{"compound": "aqueous-phase [Ca(C6H6O7)(H2O)5]", "system": "dodecahedral, singlet, ligand bound by 1 alcohol OH and 2 carboxyl O, protonated at carboxyl O and coordinated alcohol O; ligand, in any protonation state: citrate", "method": "B3LYP-D4/C-PCM with no outer waters", "minimum Ca–O_carboxyl bond distance [Å]": 2.366, "longest Ca–O(carboxyl) bond length [Å]": 2.421, "Ca–OH bond length to the ligand's alcohol group [Å]": 2.523, "min. Ca–water bond length [Å]": 2.424, "longest Ca–O(H2O) bond [Å]": 2.559}